Calculated properties

2H-MoS2 (P63/mmc), Ta on Mo's site next to interstitial H, 2H polytype, at the measured lattice, charge 0, C2v symmetry / HSE06 / mean distance from H to 2 Mo neighbours (for the defect's H): 1.829 Å